Calculated properties

HfO2(001) (monoclinic, clean surface), surface O atom (bonded to 2 Hf, and to Hf of the adsorbate; 0.1 Å above the adsorbate-free surface's top heavy atom) beside intact adsorbed HfCl4, areal coverage of 0.95 per square nanometer
functional: r2SCAN+rVV10
remark: the surface is metastable, as it has a lower form; partly dissociated, with a bond stretched by over 18%; a bond of the surface opens
shortest O-Hf bond distance: 2.02 Å
largest bonded O–Hf distance: 2.47 Å
oxygen–hafnium bond distance to the adsorbate: 2.01 Å